Task: estimate the RPBE result for a single W adatom on the Cu(111) surface whose outermost layer is one-quarter Co (remark: the same calculation in r2SCAN+rVV10 missed its lab check on metal adatoms; the adatom is metastable, as it's lower once it enters or rearranges the surface; the added element's arrangement is assumed).
Answer: adatom binding energy relative to the free atom (negative = bound) -3.956 eV

Task: estimate the RPBE result for an adsorbed P monomer on clean NiSi(010) (Miller indices referred to the Pnma cell with shortest edge b) (remark: not checked against measurements; probably depends on the cell's size; the thin slab distorts; the surface is metastable, as it has a lower form).
Answer: adatom binding energy relative to the free atom (negative = bound) -4.170 eV